Q: What does DFT (r2SCAN) give for an O atom (bonded to 2 In, 1 Ga and 1 Zn; 3.11 Å from the defect) at an O vacancy (charge +2; the missing O was bonded to 2 In and 2 Zn; nearest metals In at 2.0 Å, Zn at 2.5 Å, In at 2.6 Å, Zn at 3.1 Å and Zn at 3.3 Å) in amorphous InGaZnO4 of low density (5.53 g/cm³) (remark: such values missed their lab check; a learned potential made the glass; includes a lasting rearrangement of the glass)?
A: The ¹⁷O C_Q is -3.26 MHz and the quadrupolar asymmetry parameter η$_{Q}$ is 0.63.